At the r2SCAN+rVV10 level, Ba2NiBiN in P4/mmm shows a main component V_zz of the EFG tensor at N of -4.11 ×10²¹ V/m², an EFG asymmetry (N) of 0.00, an unsigned quadrupole coupling constant (QCC) of N of 2.03 MHz and a highest-frequency N NQR line of 1.52 MHz.
According to r2SCAN, FeNi9Al2 in P4/mmm has an imaginary part of the interband dielectric function at 3 eV of 11 and an imaginary part of the interband dielectric function at 5 eV of 5.7.
According to r2SCAN, FeCo2Pt6 in Fmmm has a DOS at E_F with SOC of 0.52 per eV per atom and a cohesive energy including spin-orbit coupling of 5.18 eV/atom.
According to r2SCAN, Ni3Rh2Pt4 in C2/m has a bulk modulus B_0 of 237 GPa.
At the r2SCAN level, skutterudite RhP3 shows a bulk modulus B_0 of 162 GPa.
According to r2SCAN, Sr2(CN2)ICl in Cm has an effective mass of electrons along the crystallographic b axis of 0.41 m_0, an effective electron mass at 17° to the ab-plane normal of 0.45 m_0 and an effective electron mass at 17° to the a direction of 0.64 m_0.
At the r2SCAN level, VWPd6 in P-6m2 shows a mean imaginary part of the interband dielectric function from 800 to 2500 nm of 45.
According to r2SCAN, full-Heusler Co2HfSi has a cobalt site moment of 1.18 Bohr magnetons, a hafnium site moment of -0.11 Bohr magnetons and a silicon site moment of 0.03 Bohr magnetons.
According to r2SCAN+rVV10 shifted to the HSE06 gap, CsTlSn2F6 in Amm2 has a refractive index along the a axis at 589 nm of 1.90, a b-axis refractive index at 589 nm of 1.90 and a refractive index along the c axis at 589 nm of 1.82.
According to r2SCAN+rVV10, Ce2OBr3 in C2/m has a hole effective mass along b of 2.3 m_0.
At the r2SCAN+rVV10 level, Sr2TeSe5 in P21212 shows an electron density-of-states effective mass of 0.96 m_0, a CB effective density of states at room temperature of 2.4e+19 cm⁻³, an energy of the next conduction band above the lowest one of 0.00 eV, an effective hole mass of 0.85 m_0, a valence band DOS mass of 2.6 m_0 and an effective valence band density of states (300 K) of 1e+20 cm⁻³.
At the r2SCAN level, La3Mg4Ir4 in Immm shows a plasma frequency of 3.42 eV, a root-mean-square Fermi velocity of 5.00 ×10⁵ m/s, an electrical resistivity times electron MFP of 22.9 ×10⁻¹⁶ Ω m², a lowest Drude plasma frequency of 2.96 eV, a largest intraband plasma frequency of 3.72 eV and a ρλ along the most favorable axis of 18.9 ×10⁻¹⁶ Ω m².
At the r2SCAN level, ZnBe2Te3 in Cc shows an energy separation between the two highest valence bands of 0.00 eV.
According to r2SCAN, Ti4InAsN2 in P-6m2 has an average volume per atom of 13.6 Å3/atom.
According to r2SCAN, VFeGe in Ima2 has a d_NN(Fe–Ge) of 2.40 angstrom, a d_NN(V–Ge) of 2.51 angstrom and a d_NN(V–Fe) of 2.55 angstrom.
According to r2SCAN, Nb6MoRu5 in Immm has a bare intraband plasma frequency ħω_p of 3.84 eV, a lowest bare plasma energy over all polarisations of 3.34 eV, a lowest plasmon energy of 10.58 eV, a fraction of incident sunlight absorbed by an opaque specimen of 37 %, a visible light transmittance of a 10 nm film of 11 % and a width of the hyperbolic frequency range of 0.00 eV.
At the r2SCAN+U level, RbVO(PO4) in P2_12_12_1 shows an electron band mass of 17.00 m_0.
According to r2SCAN+rVV10, PbMgIn2Br6 in R3 has an electron band mass of 0.93 m_0.
According to r2SCAN, LaNbO3(TeO3) in P-1 has a Bader partial charge averaged over La sites of 2.26 e, a Bader partial charge averaged over Nb sites of 2.82 e, a Bader partial charge averaged over Te sites of 2.39 e and a Bader partial charge averaged over O sites of -1.25 e.
According to r2SCAN+rVV10 shifted to the HSE06 gap, C18H13BrN2O2 in Pc has a photon energy at which the direct absorption coefficient reaches 1 μm⁻¹ of 2.76 eV, a computed absorption onset energy minus bandgap of 0.10 eV, a photon energy at which the direct absorption coefficient reaches 10 μm⁻¹ of 2.85 eV, a 589 nm absorption coefficient due to k-conserving transitions of 0.00 per μm and a η_max of an ideal 0.5 μm thick solar cell (direct transitions only) of 7.3 %.
According to r2SCAN, RbDy(SeO4)2 in P-3 has an electron density-of-states effective mass of 0.60 m_0, a CB effective density of states at room temperature of 1.2e+19 cm⁻³, an energy of the next conduction band above the lowest one of 1.21 eV, an effective hole mass of 10 m_0, a valence band DOS mass of 18 m_0 and an effective valence band density of states (300 K) of 1.9e+21 cm⁻³.
At the r2SCAN level, AgPtRhO4 in Imma shows an energy separation between the two highest valence bands of 0.01 eV.
At the r2SCAN level, TaCoAu in Cmcm shows a Bader partial charge averaged over Ta sites of 1.31 e, a Bader partial charge averaged over Co sites of -0.66 e and a Bader partial charge averaged over Au sites of -0.65 e.
According to HSE06, CsLiAg2Br4 in I222 has a computed E_g^dir of 4.00 eV and a computed E_g (with SOC) of 2.92 eV.
At the r2SCAN level, Mg16Al12F in Cm shows a main component V_zz of the EFG tensor at F of 4.89 ×10²¹ V/m² and an EFG asymmetry (F) of 0.53.
According to r2SCAN, LiSrBS3 in Pnma has an elastic tensor component C11 of 77.4 GPa, an elastic tensor component C12 of 20.6 GPa, an elastic tensor component C13 of 26.1 GPa, an elastic tensor component C22 of 72.5 GPa, an elastic tensor component C23 of 17.8 GPa and an elastic tensor component C33 of 65.1 GPa.
At the r2SCAN level, PbCd(BO3)2 in R-3 shows a 6s-projected electron count per Pb site in the occupied bands of 0.9, a lead 6s band centre (filled states only, valence band top at zero) of -7.72 eV, a 6p-projected electron count per Pb site in the occupied bands of 0.9, a lead 6p band centre (filled states only, valence band top at zero) of -4.54 eV, a 4d-projected electron count per Cd site in the occupied bands of 9.9 and a cadmium 4d band centre (filled states only, valence band top at zero) of -6.02 eV.
At the r2SCAN level, Cs2LiCuF6 in P-3m1 shows a ΔE to next VB (same spin) of 0.00 eV and an absolute energy difference between the majority- and minority-spin VBMs of 0.51 eV.
At the r2SCAN level, TaSbO5 in C2/c shows a 5d-projected electron count per Ta site in the occupied bands of 2.3, a tantalum 5d band centre (filled states only, valence band top at zero) of -4.05 eV, a 5s-projected electron count per Sb site in the occupied bands of 0.6, an antimony 5s band centre (filled states only, valence band top at zero) of -8.80 eV, a 5p-projected electron count per Sb site in the occupied bands of 1.0 and an antimony 5p band centre (filled states only, valence band top at zero) of -5.48 eV.
At the r2SCAN level, La12Ru6In in Im-3 shows a bare intraband plasma frequency ħω_p of 2.09 eV, a lowest plasmon energy of 10.90 eV, a LSPR quality factor −ε′/ε″ (λ = 633 nm) of 0.20, a fraction of incident sunlight absorbed by an opaque specimen of 40 %, a visible light transmittance of a 10 nm film of 21 % and a mean imaginary part of the interband dielectric function from 800 to 2500 nm of 40.
According to r2SCAN, Ba4AmO5 in I4 has an abs(m_spin) on Am (SOC) of 5.44 Bohr magnetons.
At the r2SCAN level, YIrAl in Pnma shows a real part of the dielectric function at 633 nm of -1.8 and an ε″(633 nm) of 16.